Calculated properties

gas-phase oxidative addition Rh(MeCp) + H2O → RhH(MeCp)(OH)
functional: ωB97X-D3(BJ)
entropy of activation at 298 K and 1 bar relative to the separated reactants on the triplet path: -139.3 J/(mol K)
zero-point energy contribution to the activation enthalpy relative to the separated reactants on the triplet pathway: -4.9 kJ/mol

the gas-phase reaction MoOCl4 + C6H5OH → MoO(OC6H5)Cl3 + HCl, second reactant: a molecular model of a phenolic hydroxyl; surface modeled: an oxidised carbon mask, or a resist
functional: ωB97X-D3(BJ)
entropy of activation at 298 K with respect to the free reactants (singlet channel, 1 bar standard state): -177.9 J/(mol K)
ZPE correction to the singlet barrier height measured from the isolated reactants: -10.6 kJ/mol

the gas-phase protolysis SiH3CH3 + HCl → SiH3Cl + CH4
functional: ωB97X-D3(BJ)
entropy of activation at 298 K with respect to the free reactants (singlet channel, 1 bar standard state): -136.0 J/(mol K)
ZPE correction to the singlet barrier height measured from the isolated reactants: 6.6 kJ/mol

gas-phase protolysis Pt(CH3)2(cod) + HI → Pt(CH3)(cod)I + CH4, cod: 1,5-cyclooctadiene
functional: ωB97X-D3(BJ)
entropy of activation at 298 K with respect to the free reactants (singlet channel, 1 bar standard state): -151.8 J/(mol K)
ZPE correction to the singlet barrier height measured from the isolated reactants: 2.8 kJ/mol

the gas-phase reaction CoCp(CO)2 + Si(NH2)4 → Co(NHSi(NH2)3)(CO)2 + CpH, second reactant: a molecular model of an amino group; surface modeled: silicon nitride
functional: ωB97X-D3(BJ)
remark: another of the model's groups binds in the highest saddle, which may lie too low
entropy of activation at 298 K and 1 bar relative to the separated reactants on the triplet path: -142.8 J/(mol K)
zero-point energy contribution to the activation enthalpy relative to the separated reactants on the triplet pathway: -20.1 kJ/mol

gas-phase reaction Si(CH3)3(NHSi(CH3)3) + SiH(NH2)3 → SiH(CH3)3 + Si(CH3)3(NHSi(NH2)3), second reactant: a molecular model of a hydride on nitride; surface modeled: silicon nitride
functional: ωB97X-D3(BJ)
entropy of activation at 298 K with respect to the free reactants (singlet channel, 1 bar standard state): -228.8 J/(mol K)
ZPE correction to the singlet barrier height measured from the isolated reactants: 13.9 kJ/mol

homogeneous gas-phase silylation step MoCl4 + SiHCl3 → Mo(SiCl3)Cl3 + HCl
functional: ωB97X-D3(BJ) (ωB97X-V for some structures)
entropy of activation at 298 K and 1 bar relative to the separated reactants on the triplet path: -158.3 J/(mol K)
zero-point energy contribution to the activation enthalpy relative to the separated reactants on the triplet pathway: -6.9 kJ/mol

gas-phase reaction Si(CH3)3(N(CH3)2) + cyclo[NHSiH2NHSiH2] → Si(CH3)3(cyclo[NSiH2NHSiH2]) + HN(CH3)2, second reactant: a molecular model of a silazane ring of two Si; surface modeled: silicon nitride
functional: ωB97X-D3(BJ)
remark: a structure keeps a stray imaginary mode
entropy of activation at 298 K with respect to the free reactants (singlet channel, 1 bar standard state): -191.0 J/(mol K)
ZPE correction to the singlet barrier height measured from the isolated reactants: 6.9 kJ/mol

the gas-phase reaction HfCpCl3 + SiCl(OSiH3)3 → HfCl4 + Si(OSiH3)3(cyclo[CHCHCHCHCH]), second reactant: a molecular model of a chloride; surface modeled: silica
functional: ωB97X-D3(BJ)
entropy of activation at 298 K with respect to the free reactants (singlet channel, 1 bar standard state): -259.8 J/(mol K)
ZPE correction to the singlet barrier height measured from the isolated reactants: 4.1 kJ/mol

gas-phase reaction HfCp2Cl2 + SiH(OSiH3)3 → Hf(Si(OSiH3)3)Cp2Cl + HCl, second reactant: a molecular model of a hydride; surface modeled: silica
functional: ωB97X-D3(BJ)
entropy of activation at 298 K with respect to the free reactants (singlet channel, 1 bar standard state): -209.2 J/(mol K)
ZPE correction to the singlet barrier height measured from the isolated reactants: -5.1 kJ/mol

homogeneous gas-phase silylation step HfF4 + SiH2Cl2 → Hf(SiHCl2)F3 + HF
functional: ωB97X-D3(BJ)
entropy of activation at 298 K with respect to the free reactants (singlet channel, 1 bar standard state): -149.9 J/(mol K)
ZPE correction to the singlet barrier height measured from the isolated reactants: -0.8 kJ/mol

the gas-phase ligand exchange WCl6 + SiH(CH3)3 → WHCl5 + SiCl(CH3)3
functional: ωB97X-D3(BJ)
entropy of activation at 298 K with respect to the free reactants (singlet channel, 1 bar standard state): -164.4 J/(mol K)
ZPE correction to the singlet barrier height measured from the isolated reactants: 5.0 kJ/mol

the gas-phase oxidative addition Co(CH2CHCH2)(CO)2 + HCl → CoH(CH2CHCH2)Cl(CO)2
functional: ωB97X-D3(BJ)
entropy of activation at 298 K with respect to the free reactants (singlet channel, 1 bar standard state): -144.8 J/(mol K)
ZPE correction to the singlet barrier height measured from the isolated reactants: 2.0 kJ/mol

protonolysis reaction SiH2I2(g) + HCl(g) → SiH2ClI(g) + HI(g)
functional: ωB97X-D3(BJ)
entropy of activation at 298 K with respect to the free reactants (singlet channel, 1 bar standard state): -133.8 J/(mol K)
ZPE correction to the singlet barrier height measured from the isolated reactants: 1.0 kJ/mol

gas-phase ligand exchange Rh(acac)3 + AlH3 → RhH(acac)2 + AlH2(acac), acac: acetylacetonate
functional: ωB97X-D3(BJ)
entropy of activation at 298 K with respect to the free reactants (singlet channel, 1 bar standard state): -141.7 J/(mol K)
ZPE correction to the singlet barrier height measured from the isolated reactants: 6.4 kJ/mol

gas-phase abstraction Rh(acac)3 + OH → Rh(CH3C(O)CHC(CH2)O)(acac)2 + H2O, acac: acetylacetonate
functional: ωB97X-D3(BJ)
activation entropy at 298 K and 1 bar relative to the separated reactants on the doublet surface: -141.1 J/(mol K)
vibrational zero-point component of Δ‡H on the doublet PES referenced to the separated reactants: -3.7 kJ/mol

gas-phase reaction MoO2Br2 + SiH(NH2)3 → MoH(O)(OSi(NH2)3)Br2, second reactant: a molecular model of a hydride on nitride; surface modeled: silicon nitride
functional: ωB97X-D3(BJ) (ωB97X-V for some structures)
remark: another of the model's groups binds in the highest saddle, which may lie too low
entropy of activation at 298 K with respect to the free reactants (singlet channel, 1 bar standard state): -199.1 J/(mol K)
ZPE correction to the singlet barrier height measured from the isolated reactants: 7.9 kJ/mol

gas-phase reaction NH3 + cyclo[OSiH2OSiH2OSiH2OSiH2] → NH2SiH2OSiH2OSiH2OSiH2OH, second reactant: a molecular model of a siloxane ring of four Si; surface modeled: silica
functional: ωB97X-D3(BJ)
entropy of activation at 298 K with respect to the free reactants (singlet channel, 1 bar standard state): -161.6 J/(mol K)
ZPE correction to the singlet barrier height measured from the isolated reactants: 7.6 kJ/mol

gas-phase protolysis Si(CH3)3(N(CH3)2) + HCOOH → Si(CH3)2(N(CH3)2)(OCHO) + CH4
functional: ωB97X-D3(BJ)
entropy of activation at 298 K with respect to the free reactants (singlet channel, 1 bar standard state): -195.7 J/(mol K)
ZPE correction to the singlet barrier height measured from the isolated reactants: -1.5 kJ/mol

protonolysis reaction MoOF4(g) + N2H4(g) → MoO(NH2NH)F3(g) + HF(g)
functional: ωB97X-D3(BJ)
entropy of activation at 298 K with respect to the free reactants (singlet channel, 1 bar standard state): -178.1 J/(mol K)
ZPE correction to the singlet barrier height measured from the isolated reactants: -2.0 kJ/mol

the gas-phase ligand exchange SiH2I2 + SiH2Cl2 → SiH2ClI + SiH2ClI
functional: ωB97X-D3(BJ)
entropy of activation at 298 K with respect to the free reactants (singlet channel, 1 bar standard state): -173.3 J/(mol K)
ZPE correction to the singlet barrier height measured from the isolated reactants: 1.7 kJ/mol

the gas-phase reaction Al(CH3CH(CH3)O)(CH3)2 + SiH3OH → Al(CH3CH(CH3)O)(OSiH3)(CH3) + CH4, second reactant: a molecular model of a lone silanol, in its smallest model; surface modeled: silica
functional: ωB97X-D3(BJ)
entropy of activation at 298 K with respect to the free reactants (singlet channel, 1 bar standard state): -189.1 J/(mol K)
ZPE correction to the singlet barrier height measured from the isolated reactants: -2.3 kJ/mol

gas-phase ligand exchange Cu(iPr-amd) + SiH2Cl2 → CuCl + SiH2ClN(C(CH3)(NCH(CH3)2))(CH(CH3)2), iPr-amd: N,N'-diisopropylacetamidinate
functional: ωB97X-D3(BJ)
entropy of activation at 298 K with respect to the free reactants (singlet channel, 1 bar standard state): -199.2 J/(mol K)
ZPE correction to the singlet barrier height measured from the isolated reactants: 6.4 kJ/mol

homogeneous gas-phase silylation step ZrCl4 + SiHCl3 → Zr(SiCl3)Cl3 + HCl
functional: ωB97X-D3(BJ)
entropy of activation at 298 K with respect to the free reactants (singlet channel, 1 bar standard state): -158.8 J/(mol K)
ZPE correction to the singlet barrier height measured from the isolated reactants: -5.6 kJ/mol

gas-phase reaction Hf(CH3)2Cp2 + cyclo[OSiH2OSiH2OSiH2] → Hf(OSiH2OSiH2OSiH2(cyclo[CHCHCHCHCH]))(CH3)2Cp, second reactant: a molecular model of a siloxane ring of three Si; surface modeled: silica
functional: ωB97X-D3(BJ)
remark: another of the model's groups binds in the highest saddle, which may lie too low
entropy of activation at 298 K with respect to the free reactants (singlet channel, 1 bar standard state): -198.9 J/(mol K)
ZPE correction to the singlet barrier height measured from the isolated reactants: 3.7 kJ/mol

gas-phase abstraction Ir(MeCp)(chd) + CH3 → Ir(cyclo[CH2CHCHCHCHCH])(MeCp) + CH4, chd: 1,3-cyclohexadiene
functional: ωB97X-D3(BJ)
activation entropy at 298 K and 1 bar relative to the separated reactants on the doublet surface: -141.2 J/(mol K)
vibrational zero-point component of Δ‡H on the doublet PES referenced to the separated reactants: -3.5 kJ/mol

abstraction reaction SiH(CH3)3 + OH → SiH(CH2)(CH3)2 + H2O in the gas phase
functional: ωB97X-D3(BJ)
activation entropy at 298 K and 1 bar relative to the separated reactants on the doublet surface: -120.1 J/(mol K)
vibrational zero-point component of Δ‡H on the doublet PES referenced to the separated reactants: -5.3 kJ/mol

gas-phase oxidative addition Ir(C2H4)Cp + CH3CH2I → Ir(C2H4)(C2H5)CpI
functional: ωB97X-D3(BJ)
entropy of activation at 298 K with respect to the free reactants (singlet channel, 1 bar standard state): -184.5 J/(mol K)
ZPE correction to the singlet barrier height measured from the isolated reactants: 3.5 kJ/mol

the gas-phase reaction HfCp2Cl2 + cyclo[OSiH2OSiH2] → Hf(OSiH2OSiH2Cl)Cp2Cl, second reactant: a molecular model of a siloxane ring of two Si; surface modeled: silica
functional: ωB97X-D3(BJ)
entropy of activation at 298 K with respect to the free reactants (singlet channel, 1 bar standard state): -185.5 J/(mol K)
ZPE correction to the singlet barrier height measured from the isolated reactants: 4.7 kJ/mol

gas-phase reaction H2O + cyclo[NHSiH2NHSiH2] → NH2SiH2NHSiH2OH, second reactant: a molecular model of a silazane ring of two Si; surface modeled: silicon nitride
functional: ωB97X-D3(BJ)
remark: a structure keeps a stray imaginary mode
entropy of activation at 298 K with respect to the free reactants (singlet channel, 1 bar standard state): -151.4 J/(mol K)
ZPE correction to the singlet barrier height measured from the isolated reactants: 7.2 kJ/mol

gas-phase ligand-exchange reaction WBr5 + Si2H6 → WHBr4 + SiH3SiH2Br
functional: ωB97X-D3(BJ)
activation entropy at 298 K and 1 bar relative to the separated reactants on the doublet surface: -174.0 J/(mol K)
vibrational zero-point component of Δ‡H on the doublet PES referenced to the separated reactants: 6.4 kJ/mol

the gas-phase protolysis GeH4 + CH3OH → GeH3OCH3 + H2
functional: ωB97X-D3(BJ)
entropy of activation at 298 K with respect to the free reactants (singlet channel, 1 bar standard state): -127.8 J/(mol K)
ZPE correction to the singlet barrier height measured from the isolated reactants: -5.9 kJ/mol